Sr2Rh2Si (C2/c) by DFT (r2SCAN) -> volume-normalized absorption cross section of a small nanosphere in water (400–700 nm) 20 μm²/μm³, volume-normalized absorption cross section of a small nanosphere in water (700–1350 nm) 5.2 μm²/μm³
SrCaBi4 (Pm, no. 6) by r2SCAN+rVV10 -> bulk elastic modulus 38 GPa
BaMgS2 (P21/c, no. 14) by r2SCAN+rVV10 -> magnitude of e²qQ/h at the Mg site 4.93 MHz, maximum magnesium nuclear quadrupole resonance (NQR) frequency 1.40 MHz
CeBiNpN2 (I4mm) by DFT (r2SCAN) -> mean atoms-in-molecules (AIM) basin volume for Ce 19.2 Å^3, mean atoms-in-molecules (AIM) basin volume for Bi 41.5 Å^3, mean atoms-in-molecules (AIM) basin volume for Np 19.7 Å^3, mean atoms-in-molecules (AIM) basin volume for N 12.8 Å^3